Computed values

formula	space group	system	functional	minimum surface energy among (001) terminations at the As-rich end of the chemical potential range [J/m^2]	work function Φ of the lowest-energy (001) surface termination at the As-rich limit [eV]
Ti$_3$C$_2$As	P6$_3$/mmc, no. 194	face: (0 0 1), rich: As	r²SCAN	0.85	5.60